DFT results

compound  space group  case  theory  remark  result
CHCHCCHCHO adsorbed on Ru(0001)  -  -  RPBE//rev-vdW-DF2  the same calculation in rev-vdW-DF2 missed its lab check  formation energy (gas-phase references: CH4, H2O, H2) 6.47 eV
H-transfer step from adsorbed BHCl to the W(110) surface, BHCl* → BCl* + H*  -  -  rev-vdW-DF2  -  stretched B-H bond length in the TS geometry (bond breaking) 1.68 angstrom; imaginary frequency of the transition state (magnitude, rigid slab) 544 cm⁻¹; Q_ads^TS (Bader, net) -0.84 e; ZPE correction to the forward barrier -0.08 eV
amorphous WO3 with 4.1 OH per nm² (a model of tungsten's native oxide)  -  pyridine adsorbed, 1.46 nm² cell  transition-state theory on ωB97M-V//r2SCAN+rVV10  not checked against measurements; one patch of a glass that a learned potential made  Arrhenius desorption activation energy of the intact molecule at 250 °C 1.03 eV; log10(k_des/s⁻¹) for molecular desorption at 150 °C 5.1; log10(k_des/s⁻¹) for molecular desorption at 250 °C 7.4; log10(k_des/s⁻¹) for molecular desorption at 350 °C 9.0; log10(k_des/s⁻¹) for molecular desorption at 450 °C 10.1
parallel bilayer of PtSe2 on HfS2 in AbC CaB stacking  -  sites lettered from the bottom, anions in capitals, strained to a common lattice  LDA  not checked against measurements  interlayer sliding energy measured from the AbC AbC registry 81.60 meV per unit cell; interlayer separation measured between the facing planes of atoms 3.514 angstrom; potential step (top vacuum minus bottom vacuum) 156.1 mV
sinoite (Si2N2O)  -  Cu_Si, charge -2, spin 1/2, about C1 symmetry, nucleus: N with 2 Si at 1.65 Å and 1 Cu at 1.96 Å, 1.96 Å from the atom with the most spin  HSE06  -  ¹⁴N principal hyperfine coupling constant (smallest in magnitude) 18.9 MHz; nitrogen-14 hyperfine interaction tensor eigenvalue with the middle absolute value 19.0 MHz; largest-magnitude principal component of the nitrogen-14 hyperfine interaction 28.9 MHz; core spin-polarisation contribution to the ¹⁴N Fermi contact term -2.52 MHz
GaAl7N8  Cm  Ni on Al's site, an ordered alloy, on the 2a site with 4 N neighbours at a mean 1.90 Å  HSE06  this method missed its lab check on levels  zero-phonon line for electron capture in charge state 0 3.14 eV; structural relaxation energy after a defect of charge 0 captures an electron 0.66 eV; average phonon energy for electron capture in charge state 0 87 meV; lower bound on the electron–phonon coupling strength (Huang–Rhys S) for electron capture at defect charge 0 7.5; classical barrier for nonradiative electron capture in the 0 charge state 2.35 eV; emission peak energy for radiative electron capture in charge state 0 2.48 eV
beta-Si3N4  -  Fe_i, charge -2, spin 1, about Cs symmetry, nucleus: N with 3 Si at 1.70 to 1.89 Å and 1 Fe at 2.37 Å, 2.37 Å from the atom with the most spin, mean of 2 alike  DD-PBE0 on HSE06 geometries  -  isotropic part of the nitrogen-14 hyperfine tensor 1.47 MHz; b(¹⁴N) in A∥ = a + 2b 1.39 MHz; ¹⁴N nuclear quadrupole coupling constant -1.70 MHz; spin density integrated over the atom's Voronoi cell 0.005 electrons
atomic F adsorbate on Si(110) capped with one H per top Si atom  -  coverage 0.80 per nm²  ωB97M-V//r2SCAN+rVV10  not checked against measurements; a bond of the surface opens  adsorbate binding energy Eb (more negative = stronger binding) -3.26 eV; adsorption energy relative to ½ F2 -2.44 eV
an isolated pair of neutral Ti and Zr atoms  -  lowest electronic state found, head-on collision, by centre-of-mass energy  scalar-relativistic Hartree-Fock  not checked against measurements  distance of closest approach at 10 eV 1.598 angstrom; distance of closest approach at 30 eV 1.328 angstrom; distance of closest approach at 100 eV 1.047 angstrom; distance of closest approach at 300 eV 0.811 angstrom; distance of closest approach at 1000 eV 0.575 angstrom; distance of closest approach at 3000 eV 0.3941 angstrom
C2H2 dissociation (C2H2* → 2 CH*) on the Si termination of IrSi(011) (b < a < c setting)  -  -  optB88-vdW//rev-vdW-DF2  the same calculation in rev-vdW-DF2 missed its lab check; a much lower path may exist  forward activation barrier from the adsorbed reactant 2.30 eV; energy of the activated complex relative to the reactant in the gas phase 0.19 eV
the gas-phase dissociative ionization e⁻ + SiH(OSiH3) → Si(OSiH3) + H⁺ + 2 e⁻  -  -  r2SCAN-D4//ωB97X-D3(BJ)  not checked against measurements  thermochemical onset at 0 K 16.61 eV
non-crystalline ZrO2  -  one Ar atom  PBE0-D3(BJ) on r2SCAN+rVV10 geometries  not checked against measurements; a learned potential made the glass; in some cells a lower path may be missing, or what the saddle joins is unconfirmed, or the barrier is only a lower bound for its path  median permeation barrier over 5 cells (highest point on the lowest-barrier path through the glass, relative to the free gas) 5.31 eV; median diffusion activation energy ED (5 cells, maximum along the most favourable pathway through the glass, measured from the most stable site) 4.00 eV
CH2NCH adsorbed on the Al/Ir termination of IrAl(110)  -  -  RPBE//rev-vdW-DF2  the same calculation in rev-vdW-DF2 missed its lab check  formation energy (gas-phase references: CH4, NH3, H2) 3.64 eV
TiO2/SnO2 superlattice (rutile phase, (100) stacking)  -  3 and 1 cation planes in turn, stress-free, space group P2, the ideal rutile cell's axes, single domain at 0 K and fixed strain  r2SCAN+rVV10 with PBEsol's Born charges and ε∞  this method missed its lab check; functionals disagree on whether it's polar; the cell is polar, so this may be a frozen ferroelectric's response; undoped rutile TiO2 comes out much too soft  lowest eigenvalue of ε(0) 39.3; second-largest eigenvalue of the total (electronic + ionic) dielectric tensor 65.4; largest eigenvalue of the static dielectric tensor 580
h-BN  P6_3/mmc  Nb_B  DD-RSH-CAM  -  closest niobium–nitrogen distance, charge state +2 1.84 angstrom; Nb displacement from the ideal lattice site, charge state +2 1.00 angstrom; closest niobium–nitrogen distance, charge state +1 1.90 angstrom; Nb displacement from the ideal lattice site, charge state +1 1.10 angstrom; closest niobium–nitrogen distance, charge state 0 1.97 angstrom; Nb displacement from the ideal lattice site, charge state 0 1.19 angstrom
conversion of surface-bound Si2H6 to surface-bound SiH3SiH2 and one H adatom on Ir(111) with acac preadsorbed at an areal density of 3.1 nm⁻²  -  1.61 nm² cell, acac: acetylacetonate  rev-vdW-DF2  this method missed its lab check on clean surfaces' barriers; the layer has a lower arrangement that the search missed; the barrier may be too high, as the path starts above the reactants' lowest state; the layer rearranges into a higher form than its reference, and a lower one may exist; the search may have missed a lower arrangement of the layer; the saddle is mainly another motion than the bond's breaking  energy of the activated complex relative to the reactant in the gas phase 0.28 eV
single Sc atom on Se-deficient freestanding monolayer 1T-PtSe2, one Se atom removed from the top surface  -  -  HSE06+rVV10 on r2SCAN+rVV10 geometries  the same calculation in r2SCAN+rVV10 missed its lab check; a lower state that displaces an atom of the sheet isn't counted  depth of the deepest binding site below the free-atom energy (positive if bound) 6.16 eV; energy of the most strongly bound site measured from the adatom state on the pristine sheet -1.89 eV
non-crystalline SiO2 with 4.1 surface OH groups per square nanometer  -  inhibitor layer of 2,2,6,6-tetramethyl-3,5-heptanedione (enol) (bound by Hthd + OH* → C11H19O2* + H2O), 1.45 nm² cell, 0.7 molecules per nm²  r2SCAN+rVV10  one patch of a glass that a learned potential made; the slab has a lower form  HOMO level of the slab relative to vacuum -6.54 eV; conduction-band edge of the slab with respect to the vacuum level -2.77 eV
gaseous W(C2HF6P)(CO)5 (C2HF6P has SMILES FC(F)(F)PC(F)(F)F)  -  from the crystal with space group P-1, 2 formula units per primitive cell  rev-vdW-DF2  -  electric dipole moment 1.69 D; lowest harmonic vibrational frequency 4 cm⁻¹; average W–C bond length 2.045 angstrom; average W–P bond length 2.440 angstrom
the reaction Al(CH3CH(CH2)CH3)2(iPr-amd)* → Al(CH3CH(CH2)CH3)(iPr-amd)* + CH3CH(CH2)CH3* on Al-terminated θ-CuAl2(001)  -  iPr-amd: N,N'-diisopropylacetamidinate  rev-vdW-DF2  this method missed its lab check  forward activation barrier from the adsorbed reactant 0.90 eV; energy of the activated complex relative to the reactant in the gas phase -0.22 eV
Si dangling bond (backed by three O) near the interface of SiO2 on Si(001) under 1.5% biaxial compression  -  3.3 Å into the amorphous SiO2 from interface 2  HISS  one site in one model; one charge is only metastable; the same calculation in HSE06 missed its lab check  E(0/-1) − EV, with EV of Si 1.80 eV
a shorted capacitor of tetragonal (P4mm) PbTiO3 (001) between Pt(001) electrodes  -  17 cation planes thick, ending in TiO2, at -3% biaxial strain, fcc Pt strained to fit the film, abrupt single-domain model, planes counted from the interface that the polarization points away from  r2SCAN+rVV10  not checked against measurements  DOS at the Fermi level in cation layer 7 2.8e-07 per eV per cation; DOS at the Fermi level in cation layer 8 9.4e-08 per eV per cation; DOS at the Fermi level in cation layer 9 5.1e-08 per eV per cation; DOS at the Fermi level in cation layer 10 2.5e-07 per eV per cation; DOS at the Fermi level in cation layer 11 1.2e-06 per eV per cation; DOS at the Fermi level in cation layer 12 7e-06 per eV per cation
hydroxylated monoclinic HfO2(-111), with 2.3 terminal OH and 2.3 bridging OH per nm²  -  surface O atom (bonded to 2 H and Hf; donating an H bond to O; 0.1 Å above the adsorbate-free surface's top heavy atom) beside intact adsorbed HfBr4, coverage 0.76 per nm²  r2SCAN+rVV10  at best metastable, as a reacted form is lower; a bond of the surface opens  distance from O to its nearest bonded H neighbour 0.96 angstrom; distance from O to its farthest bonded H neighbor 0.99 angstrom; O–Hf bond length 2.26 angstrom; H···O hydrogen-bond length (as donor) 1.75 angstrom
gaseous butyrolactone  -  name: γ-butyrolactone  ωB97M-V//ωB97X-D3(BJ)  -  vertical IP 10.26 eV; adiabatic ionisation potential (AIP) 9.90 eV